First-principles data

C1 N4 Nb1 Zr4 (R3m), neutral vacant nitrogen site (site 1 of 4), 30-atom supercell, referenced to the pure elements
functional: HSE06
remark: doubtful: it includes the strain energy of another functional's geometry
defect formation energy: 3.12 eV

Na2TiGeO5 (P4/nmm), neutral H interstitial, 36-atom cell, from the pure elements
functional: HSE06
remark: doubtful: it includes the strain energy of another functional's geometry
defect formation energy: 1.65 eV

Al6 Co1 Cu1 (Pmmm), neutral vacant cobalt site, 32-atom supercell, referenced to the pure elements
functional: HSE06
remark: doubtful: it includes the strain energy of another functional's geometry
defect formation energy: 1.05 eV

Hg1 Mg3 Te8 Zn4 (P3m1), neutral vacant zinc site (site 1 of 4), 48-atom supercell, referenced to the pure elements
functional: r2SCAN+D4
remark: doubtful: it includes the strain energy of another functional's geometry
defect formation energy: 2.94 eV

Zn3 Zr2 (P4/mbm), neutral native zirconium interstitial, Zr-rich limit, 30-atom supercell
functional: MACE-MPA-0 (machine-learned potential)
defect formation energy: -0.15 eV

YSiO (R-3m), neutral O vacancy, 24-atom cell, from the pure elements
functional: PBEsol
defect formation energy: 6.07 eV

F6 Na2 Zr1 (P-31m), neutral zirconium-on-sodium antisite, 27-atom supercell, referenced to the pure elements
functional: r2SCAN+D3(BJ)-ATM
defect formation energy: 4.68 eV

MgRh2Si (Fm-3m), neutral Mg vacancy, 32-atom cell, from the pure elements
functional: OFR2
defect formation energy: 0.64 eV